Simulation summary

CsHS in I4/m, Sb<sub>S</sub>, 1 out of 8
functional: PBEsol
net spin moment of the cell: 1 μB
largest spin moment on one atom: 0.294 μB

PtBr2I2 in P-1, neutral I vacancy (site 1 of 2), 30-atom cell
functional: DD-RSH-CAM
net spin moment of the cell: 1 μB
largest spin moment on one atom: 0.373 μB

CeH2P2O6, Ce-site Ta in a sheet, 1 in every 4 substituted
functional: PBEsol
net spin moment of the cell: 1 μB
largest spin moment on one atom: 0.326 μB

TlSnCl3 in R3c, Ga substituting for Sn, 1 in 6
functional: optPBE-vdW
remark: doubtful: the moment doesn't fit the electron count, so bands are partly filled on this k-mesh
net spin moment of the cell: 0.556 μB
largest spin moment on one atom: 0.184 μB

2H-YCuO2 in P63/mmc, Ni substituting for Cu, 1 in 8
functional: AK13
net spin moment of the cell: 0.998 μB
largest spin moment on one atom: 0.943 μB

ZnTe, Re<sub>Zn</sub>, 1 out of 16
functional: PBEsol
net spin moment of the cell: 1 μB
largest spin moment on one atom: 0.493 μB

CuBC<sub>4</sub>N<sub>4</sub> in P-43m, Zn<sub>N</sub>, 1 out of 16
functional: LDA+U
net spin moment of the cell: 3.002 μB
largest spin moment on one atom: 0.898 μB

CaMn2I6 in P-31m, Se substituting for I, 1 in 18
functional: vdW-DF-C09
net spin moment of the cell: 29 μB
largest spin moment on one atom: 4.461 μB

HfTi2O6 in P1, neutral Li interstitial, 36-atom cell
functional: LDA
net spin moment of the cell: 0.999 μB
largest spin moment on one atom: 0.469 μB

Na<sub>4</sub>RbI<sub>5</sub> in C2/m, neutral Va<sub>I</sub> (next to 4 Na and 2 Rb), 30 atoms/cell
functional: TASK
net spin moment of the cell: 1 μB
largest spin moment on one atom: 0.009 μB

In<sub>3</sub>Sc<sub>3</sub>Y<sub>2</sub>N<sub>8</sub> in Cmm2, C<sub>N</sub> (next to 1 In, 3 Sc and 2 Y), 1 out of 16
functional: r2SCAN+D3(BJ)-ATM
net spin moment of the cell: 1 μB
largest spin moment on one atom: 0.543 μB

Ba4SeTe3 in Pmmm, neutral Ba vacancy (site 3 of 3), 32-atom cell
functional: r2SCAN+D3(BJ)-ATM
remark: doubtful: the moment doesn't fit the electron count, so bands are partly filled on this k-mesh
net spin moment of the cell: 1.531 μB
largest spin moment on one atom: 0.336 μB

InAgBaP<sub>2</sub> in C2/m, neutral Va<sub>In</sub>, 30 atoms/cell
functional: PBEsol
remark: doubtful
net spin moment of the cell: 0.219 μB
largest spin moment on one atom: 0.042 μB

Hf<sub>3</sub>Ge<sub>3</sub>N<sub>8</sub> in C2, Ga<sub>Ge</sub> (site 1 of 2), 1 out of 6
functional: WC
net spin moment of the cell: 1 μB
largest spin moment on one atom: 0.181 μB

GaIn<sub>5</sub>As<sub>4</sub>Sb<sub>2</sub> in Pmm2, neutral Va<sub>In</sub> (site 1 of 5), 24 atoms/cell
functional: PBE0
remark: doubtful
net spin moment of the cell: 0.250 μB
largest spin moment on one atom: 0.144 μB

AgNCO in P21/m, Co substituting for Ag, 1 in 8
functional: vdW-DF-cx
net spin moment of the cell: 2 μB
largest spin moment on one atom: 1.887 μB

GaInZnSe<sub>3</sub>Te in P1, neutral Ga<sub>Te</sub>, 35 atoms/cell
functional: PBEsol
net spin moment of the cell: 1 μB
largest spin moment on one atom: 0.143 μB

chalcopyrite SnCdP<sub>2</sub>, Re<sub>Cd</sub>, 1 out of 10
functional: BEEF-vdW
remark: doubtful: the moment doesn't fit the electron count, so bands are partly filled on this k-mesh
net spin moment of the cell: 0.746 μB
largest spin moment on one atom: 0.219 μB

ReGe<sub>5</sub>N<sub>6</sub>O<sub>3</sub> in P1, dopants far apart
functional: PBEsol
net spin moment of the cell: 2 μB
largest spin moment on one atom: 0.397 μB
interaction energy of the pair (negative for attraction): -0.099 eV

ilmenite CdSnO3 in R-3, Re substituting for Cd, 1 in 8
functional: AM05
remark: doubtful: the moment doesn't fit the electron count, so bands are partly filled on this k-mesh
net spin moment of the cell: 2.555 μB
largest spin moment on one atom: 2.079 μB

Pb<sub>3</sub>SrS<sub>4</sub> in Cmmm, Sb<sub>S</sub> (next to 5 Pb and 1 Sr), 1 out of 16
functional: HSE12s
remark: doubtful
net spin moment of the cell: 0.500 μB
largest spin moment on one atom: 0.200 μB

wolframite-type MgMoO4 in P2/c, Pb substituting for Mo, 1 in 4
functional: LDA+U
net spin moment of the cell: 2 μB
largest spin moment on one atom: 0.499 μB

Ba2HoSbO6 in Fm-3m, Hf substituting for Sb, 1 in 4
functional: PBEsol
remark: not the ground state; doubtful
net spin moment of the cell: 8.715 μB
largest spin moment on one atom: 3.961 μB

Cd<sub>3</sub>Mg<sub>2</sub>S<sub>3</sub>Se<sub>2</sub> in Cm, N<sub>S</sub> (next to 1 Cd and 3 Mg), 1 out of 9
functional: DD-r2SCANH
remark: doubtful: the run may have ended in a false, metastable or unconverged electronic or spin state
net spin moment of the cell: 0.000 μB
largest spin moment on one atom: 0.108 μB